Q: What does PBEsol+SOC give for ordered TiSi0.75Ge0.25 [P2/m] (-1% biaxial strain in the (100) plane)?
A: The DOS near EF (about ±0.2 eV) is 0.556 states/eV per atom.

Task: estimate the DFT (r2SCAN) result for Ni2PtFe [Pmm2].
Answer: DOS near EF (about ±0.2 eV) 0.834 states/eV per atom, mean Fermi speed 3.068 10⁵ m/s, spin polarization ratio near the Fermi energy -62.03 % and maximum local spin moment 3.314 μ_B

Q: What does DFT-PBEsol give for CoNi3Ge2Si2 [Pm] (+1% uniaxial strain along [001])?
A: The DOS near EF (about ±0.2 eV) is 0.300 states/eV per atom, the E(ε) − E(0) is 0.531 meV/atom and the axial stress under uniaxial loading (tensile positive) is 1.326 GPa.

Q: What does revPBE give for Hf3CN2 [Immm] (on the lattice of Nb3CN2)?
A: The DOS near EF (about ±0.2 eV) is 0.235 states/eV per atom.

Q: What does PW91 give for AlAg [R-3m] (-1% uniaxial strain along [1-100])?
A: The DOS near EF (about ±0.2 eV) is 0.345 states/eV per atom.

Task: estimate the DFT-PBEsol result for Co3Ir3MoTa [Amm2].
Answer: DOS near EF (about ±0.2 eV) 0.722 states/eV per atom

Q: What does DFT (LDA) give for AlCo2CuO4 [C2/m] (at 12 GPa)?
A: The DOS near EF (about ±0.2 eV) is 0.344 states/eV per atom.

Q: What does DFT-PBE give for hexagonal NiSe?
A: The DOS near EF (about ±0.2 eV) is 0.664 states/eV per atom, the direction-averaged ωp is 5.159 eV, the bare c-axis plasma frequency ωp,c is 6.096 eV, the direction-averaged resistivity scaling figure of merit (ρ0λ) is 8.537 10⁻¹⁶ Ω m² and the ρ × λ parallel to the c axis is 5.932 10⁻¹⁶ Ω m².

Q: What does optB88-vdW give for GeCSi6 [Cm]?
A: The DOS near EF (about ±0.2 eV) is 0.085 states/eV per atom.

Task: estimate the DFT (r2SCAN) result for Be2Si [Fm-3m] (+0.5% biaxial strain in the (001) plane).
Answer: DOS near EF (about ±0.2 eV) 0.121 states/eV per atom, E(ε) − E(0) 0.226 meV/atom and average in-plane stress (tensile positive) 0.668 GPa

Task: estimate the DFT (r2SCAN) result for In4PO4I [C2/m] (+3% uniaxial strain along [100], other dimensions held) (remark: doubtful: the average over energy may be far from the value at the Fermi level itself, and can even change the other way).
Answer: DOS near EF (about ±0.2 eV) 0.309 states/eV per atom

Q: What does rev-vdW-DF2 give for CdAl2 [I4/mmm] (remark: doubtful)?
A: The DOS near EF (about ±0.2 eV) is 0.369 states/eV per atom.

Q: What does DFT-PBEsol give for CrB-type YSi?
A: The DOS near EF (about ±0.2 eV) is 0.534 states/eV per atom, the mean Fermi speed is 4.295 10⁵ m/s, the direction-averaged ωp is 3.720 eV and the direction-averaged resistivity scaling figure of merit (ρ0λ) is 17.04 10⁻¹⁶ Ω m².

Task: estimate the DFT (LDA) result for CsCl-type PdMg.
Answer: DOS near EF (about ±0.2 eV) 0.424 states/eV per atom, direction-averaged ωp 7.607 eV and direction-averaged resistivity scaling figure of merit (ρ0λ) 8.068 10⁻¹⁶ Ω m²

Task: estimate the DFT-PBEsol result for W5Mo2 [Fmmm] (+3.6% uniaxial strain along [010]).
Answer: DOS near EF (about ±0.2 eV) 0.538 states/eV per atom, E(ε) − E(0) 21.59 meV/atom and axial stress under uniaxial loading (tensile positive) 12.40 GPa

Q: What does PBE+rVV10L give for Cr3Ge [Pm-3m]?
A: The DOS near EF (about ±0.2 eV) is 1.403 states/eV per atom and the mean Fermi speed is 2.331 10⁵ m/s.